Calculated properties

HSE06 gives Ta at a substitutional site in Si-I (in its lowest form at each charge) a ΔE$_{f}$ (q = 0) at a hydrostatic volume change ΔV/V$_{0}$ = -1.5% of 96 meV, a ΔE$_{f}$ (q = 0) at a hydrostatic volume change ΔV/V$_{0}$ = +1.5% of -94 meV, an E$_{f}$(ε) − E$_{f}$(0) for charge state q = 0, biaxial strain ε = -2% in the (001) plane, most favorable orientation of 46 meV, an E$_{f}$(ε) − E$_{f}$(0) for charge state q = 0, biaxial strain ε = +2% in the (001) plane, most favorable orientation of -241 meV, a formation enthalpy change of the defect in charge state 0 with uniaxial loading along [110] to -1% strain, preferred orientation of 11 meV and a formation enthalpy change of the defect in charge state 0 with uniaxial loading along [110] to +1% strain, preferred orientation of -52 meV.
HSE06 gives a complex of B replacing Ga and the As vacancy in zinc-blende GaAs (in its lowest form at each charge) a formation energy change ΔE$_{form}$ at the VBM for defect charge +1 and a -1.5% hydrostatic change in cell volume of -170 meV, a formation energy change ΔE$_{form}$ at the VBM for defect charge +1 and a +1.5% hydrostatic change in cell volume of 150 meV, a change in defect formation energy at -2% biaxial strain in the (001) plane, most favorable orientation, charge state +1, Fermi level at the VBM of -335 meV, a change in defect formation energy at +2% biaxial strain in the (001) plane, most favorable orientation, charge state +1, Fermi level at the VBM of 282 meV, a change in defect formation energy at -1% strain under uniaxial stress along [110] for charge state +1, most favorable orientation, Fermi level at the VBM of -117 meV and a change in defect formation energy at +1% strain under uniaxial stress along [110] for charge state +1, most favorable orientation, Fermi level at the VBM of 31 meV.
HSE06 predicts that N on O's site next to a vacancy of Y in cubic Y2O3 in Ia-3 (in its lowest form at each charge) (remark: the supercell may bias an open shell's anisotropy; not checked against measurements) has a ΔE$_{f}$ (q = 0) at a hydrostatic volume change ΔV/V$_{0}$ = -1.5% of 58 meV, a ΔE$_{f}$ (q = 0) at a hydrostatic volume change ΔV/V$_{0}$ = +1.5% of -76 meV, an E$_{f}$(ε) − E$_{f}$(0) for charge state q = 0, biaxial strain ε = -2% in the (001) plane, most favorable orientation of -98 meV, an E$_{f}$(ε) − E$_{f}$(0) for charge state q = 0, biaxial strain ε = +2% in the (001) plane, most favorable orientation of -268 meV, a formation enthalpy change of the defect in charge state 0 with uniaxial loading along [110] to -1% strain, preferred orientation of -87 meV and a formation enthalpy change of the defect in charge state 0 with uniaxial loading along [110] to +1% strain, preferred orientation of -69 meV.
HSE06 gives the Zn vacancy in wurtzite ZnO (in its lowest form at each charge) (remark: not checked against measurements) a formation energy change ΔE$_{form}$ at the VBM for defect charge -1 and a -1.5% hydrostatic change in cell volume of 29 meV, a formation energy change ΔE$_{form}$ at the VBM for defect charge -1 and a +1.5% hydrostatic change in cell volume of -48 meV, a ΔE$_{form}$ (-2% biaxial strain, (001) plane, q = -1, E$_{F}$ at VBM) of -12 meV, a ΔE$_{form}$ (+2% biaxial strain, (001) plane, q = -1, E$_{F}$ at VBM) of -94 meV, a change in defect formation energy at -1% strain under uniaxial stress along [100] for charge state -1, most favorable orientation, Fermi level at the VBM of -17 meV and a change in defect formation energy at +1% strain under uniaxial stress along [100] for charge state -1, most favorable orientation, Fermi level at the VBM of -30 meV.
HSE06 predicts that the In vacancy in ZB InP (in its lowest form at each charge) has a formation energy change ΔE$_{form}$ at the VBM for defect charge -2 and a -1.5% hydrostatic change in cell volume of -116 meV, a formation energy change ΔE$_{form}$ at the VBM for defect charge -2 and a +1.5% hydrostatic change in cell volume of 86 meV, a change in defect formation energy at -2% biaxial strain in the (001) plane, most favorable orientation, charge state -2, Fermi level at the VBM of -333 meV, a change in defect formation energy at +2% biaxial strain in the (001) plane, most favorable orientation, charge state -2, Fermi level at the VBM of -178 meV, a change in defect formation energy at -1% strain under uniaxial stress along [110] for charge state -2, most favorable orientation, Fermi level at the VBM of -154 meV and a change in defect formation energy at +1% strain under uniaxial stress along [110] for charge state -2, most favorable orientation, Fermi level at the VBM of -50 meV.
HSE06 predicts that B replacing C in beta-SiC (in its lowest form at each charge) (remark: the spin is unsure; not checked against measurements) has a formation energy change ΔE$_{form}$ at the VBM for defect charge +1 and a -1.5% hydrostatic change in cell volume of 102 meV, a formation energy change ΔE$_{form}$ at the VBM for defect charge +1 and a +1.5% hydrostatic change in cell volume of -101 meV, a change in defect formation energy at -2% biaxial strain in the (001) plane, most favorable orientation, charge state +1, Fermi level at the VBM of 71 meV, a change in defect formation energy at -1% strain under uniaxial stress along [110] for charge state +1, most favorable orientation, Fermi level at the VBM of 81 meV and a change in defect formation energy at +1% strain under uniaxial stress along [110] for charge state +1, most favorable orientation, Fermi level at the VBM of -53 meV.
HSE06 predicts that the O vacancy in periclase (MgO) (in its lowest form at each charge) (remark: not checked against measurements) has a formation energy change ΔE$_{form}$ at the VBM for defect charge +2 and a -1.5% hydrostatic change in cell volume of 94 meV, a formation energy change ΔE$_{form}$ at the VBM for defect charge +2 and a +1.5% hydrostatic change in cell volume of -96 meV, a ΔE$_{form}$ (-2% biaxial strain, (001) plane, q = +2, E$_{F}$ at VBM) of 263 meV, a ΔE$_{form}$ (+2% biaxial strain, (001) plane, q = +2, E$_{F}$ at VBM) of -128 meV, a change in defect formation energy at -1% strain under uniaxial stress along [110], charge state +2, Fermi level at the VBM of 103 meV and a change in defect formation energy at +1% strain under uniaxial stress along [110], charge state +2, Fermi level at the VBM of 46 meV.
HSE06 predicts that As replacing N in wurtzite AlN in P6$_{3}$mc, no. 186 (in its lowest form at each charge) (remark: the spin is unsure; not checked against measurements) has a formation energy change ΔE$_{form}$ at the VBM for defect charge +2 and a -1.5% hydrostatic change in cell volume of 319 meV, a formation energy change ΔE$_{form}$ at the VBM for defect charge +2 and a +1.5% hydrostatic change in cell volume of -311 meV, a ΔE$_{form}$ (+2% biaxial strain, (001) plane, q = +2, E$_{F}$ at VBM) of -398 meV, a change in defect formation energy at -1% strain under uniaxial stress along [100] for charge state +2, most favorable orientation, Fermi level at the VBM of 11 meV and a change in defect formation energy at +1% strain under uniaxial stress along [100] for charge state +2, most favorable orientation, Fermi level at the VBM of -107 meV.